Simulation summary

a-In–Ga–Zn–O with cation ratio In:Ga:Zn = 2:1:3, Zn atom (bonded to 4 O; 3.45 Å from the defect) at an O vacancy holding one H (charge -1; as H on metal; the missing O was bonded to 3 In; nearest metals In at 2.1 Å, In at 2.6 Å, In at 2.6 Å, Ga at 2.6 Å and Ga at 3.1 Å) / DFT-r2SCAN (remark: such values missed their lab check; a learned potential made the glass; the structure isn't a minimum in HSE06; it may ionize in a larger cell; metals trap two of the electrons, and in HSE06 such forms are almost never as stable as charge +1) / quadrupole coupling C_Q of ⁶⁷Zn 24.9 MHz / field-gradient asymmetry η 0.38